Calculated properties

Compound & Symmetry & Case & Method & Result \\
\hline
MgS & R3m & (01-12) surface, ending in half a plane of Mg over S, Mg and S, from the bulk band edges & r²SCAN & electron affinity 2.7 eV \\
KAgO & I4/mmm & C dopant on an O site & r2SCAN with HSE06 band edges & trap level E$_t$ − E$_v$ (2+/1+) 0.07 eV; trap depth E$_c$ − E$_t$ (2+/1+) 2.87 eV; trap level E$_t$ − E$_v$ (1+/0) 1.66 eV; trap depth E$_c$ − E$_t$ (1+/0) 1.28 eV; trap level E$_t$ − E$_v$ (0/1-) 2.30 eV; trap depth E$_c$ − E$_t$ (0/1-) 0.64 eV \\
CdZnSeS(10$\bar{1}$2) & P3m1 & terminated by half a plane of Cd, with S beneath, from the bulk band edges & HSE & electron affinity 4.5 eV \\
FeNF$_2$(1 0 0) & C2/m & terminated by 2 F, with 2 Fe beneath, from the bulk band edges & r2SCAN+U+rVV10 & IP 6.4 eV \\